Calculated properties

compound	symmetry	case	functional	remark	net spin moment [μ_B/atom]
VPt3	Pm-3m	(311) surface, 7.0 Å film	r2SCAN	-	0.34
half-Heusler TmNiSb	-	-	HSE06	-	0.65
RhPt2Zn(10-10) surface	R-3m	7.9 Å thick layer	PBEsol	doubtful	0.00
Nb4CrN5	I4/m	(001) surface, 4.3 Å film	r2SCAN	-	0.33
Sr3CaFePtO8	Amm2	-	PBEsol	-	0.28
EuZn2Sn2(100) surface	P4/nmm	4.5 Å thick layer	PBEsol	-	1.37
VCr2Rh5	I4/mmm	-	SOGGA11	-	0.18
MnFe2Ni	P3m1	-	r2SCAN+rVV10	-	2.51
CoNi2(001) surface	I4_1/amd	20.7 Å thick layer	r2SCAN	-	1.15
MnFeS2	P-4m2	-	rVV10	doubtful	0.24
MnNi3Ga2	P-3m1	(10-10) surface, 3.5 Å film	LDA	-	0.74
Mn6InGa3Al2	Cm	-	PBEsol	-	1.21
LiCrBr4	P2/m	nanosheet, 2 ML	r2SCAN+rVV10	-	0.50
CdI2-type cobalt bromide	-	nanosheet, 4 ML	HSE06	-	1.00
VSnS4	P2/c	nanosheet, 1 monolayer	r2SCAN+D3(BJ)	-	0.17
Ti5MnIr6(001) surface	P2/m	19.8 Å thick layer	PBEsol	not the ground state	0.28